First-principles data

Sc₂CuTe₂F₄ (Cmcm, orthorhombic); r2SCAN+rVV10; formation enthalpy -2.8 eV atom⁻¹
siderotil (FeSO₄·5H₂O); r2SCAN+rVV10; formation enthalpy -1.2 eV atom⁻¹
MnRu4AlB2 (R-3m); DFT-r2SCAN; modulus of rigidity (G) 107 GPa; elastic modulus 280 GPa
ilmenite-type MnNiO₃; r2SCAN+U; volumetric mass density 5.67 g/cc; signed distance to the hull of all other phases (positive above) -43 meV atom⁻¹
α-beryllium dichloride; the RPA on formation and cohesion (on r2SCAN's orbitals); ACFDT-RPA formation energy -1.67 eV atom⁻¹; RPA cohesive energy 3.51 eV atom⁻¹ [measured: formation enthalpy -494 kJ/mol (SiS2 type); BeCl2 (phase not stated): cohesive energy 3.66 eV per atom (heats of formation)]
Cu₃O₅B (P2₁/c, monoclinic); DFT-HSE06; computed minimum direct band gap 1.80 eV
GeTa₂Te₆ (C2/c, monoclinic); r2SCAN+rVV10; magnetization M 0.0 Bohr magnetons per atom
AcAgS2 (R-3m); DFT-HSE06; computed band gap 3.8 eV
AlNiGe₂ (Pnma, orthorhombic); DFT-r2SCAN; formation enthalpy 0.0 eV atom⁻¹
Al₂YLaO₆ (Imm2, orthorhombic); DFT-r2SCAN; magnetization M 0.0 Bohr magnetons per atom
V₆NaO₁₅ (Cm, monoclinic), double counting: following, bands: pbesol, kelvin: 600; PBEsol+DMFT at 600 K, paramagnetic; paramagnetic DMFT band gap 0.0 eV; DMFT mass renormalization 1.39; electronic specific heat coefficient γ per formula unit from dynamical mean-field theory 15.6 mJ/(mol K²); largest PM-state long-lived site magnetic moment along one axis calculated with DMFT 0.37 μ_B; largest DMFT instantaneous local moment m_inst along the spin quantisation axis 1.56 μ_B
CuNi₂Mo (P4/mmm, tetragonal); DFT-r2SCAN; formation enthalpy 0.0 eV atom⁻¹